Computed values

Compound & Space group & Functional & Elastic Debye temperature [K] \\
\hline
RbZnP & P6$_3$/mmc, #194 & DFT-PBEsol & 297.1 \\
SrLaCuIn & F$\bar{4}$3m, #216 & DFT-PBEsol & 185.7 \\
InBiS2 & R3m & DFT-PBEsol & 176.0 \\
Na$_3$Ba$_3$AsSb$_2$ & P$\bar{6}$2m, #189 & rVV10 & 211.2 \\
Sc$_4$As$_3$S & Cmmm, #65 & DFT-HSE06 & 462.8 \\
trigonal Ti$_2$C & R$\bar{3}$m, #166 & DFT-r2SCAN & 543.6 \\
TiV$_2$Au & F$\bar{4}$3m, #216 & DFT-PBEsol & 287.3 \\
Mg$_2$BiSbO$_6$ & R$\bar{3}$, #148 & PBEsol+U+D3(BJ) & 503.9 \\
BeZn$_4$S$_5$ & R3m, #160 & DFT-PBEsol & 390.5 \\
ZnAlPSe & R3m, #160 & DFT-PBEsol & 368.7 \\
Cs$_4$SnPb$_3$Sb$_4$ & P3m1, #156 & PET-MAD-S 1.6 (machine-learned potential) & 132.0 \\
V$_2$WGe$_2$Si$_4$ & C222, #21 & DFT-PBEsol & 614.5 \\
ordered MgS$_{0.8}$Se$_{0.2}$ & I4/mmm, #139 & DFT-r2SCAN & 536.6 \\
BaPtS6 & P-1 & DFT-PBEsol & 178.8 \\
MgGa$_2$ & P6/mmm, #191 & DFT-PBEsol & 195.8 \\
MoRu2Ni & P-6m2 & DFT-HSE06 & 450.0 \\
Sc$_2$SbS & R$\bar{3}$m, #166 & DFT-HSE06 & 403.0 \\
ScTiAuGa & P4mm, #99 & DFT-HSE06 & 306.4 \\
TaPt & P4/mmm & DFT (LDA) & 346.9 \\
CaLa$_2$Zn & P4mm, #99 & DFT-PBEsol & 207.7 \\
K2LuGaO4 & P2/m & DFT-PBEsol & 424.3 \\
InAl$_2$Sb$_3$ & Pmn2$_1$, #31 & PET-OMAD-S (machine-learned potential) & 239.7 \\
As$_2$S$_2$Se & Pnnm, #58 & DFT-PBEsol & 310.3 \\
GaAl2P2N & Imm2 & PET-OMat-S (machine-learned potential) & 540.5 \\